BaNiAs2 [Cmcm] by DFT (r2SCAN) → net magnetic moment μ 0.00 Bohr magnetons per atom
CaHg2Cd2O4(OH)Cl [R-3m] by HSE06+D3 → net magnetic moment μ 0.00 Bohr magnetons per atom
CsSc2AsSe2 [P63/mmc] by r²SCAN+rVV10 → net magnetic moment μ 0.00 Bohr magnetons per atom
Na2HfTeO6 [P21/c] by DFT (r2SCAN) → net magnetic moment μ 0.00 Bohr magnetons per atom